[PBEsol] AgCo4Sn (F-43m): volume = 13.1 Å³ per atom
[SOGGA] Ti6TaAlC4 (P-6m2): formation energy = -0.72 eV per atom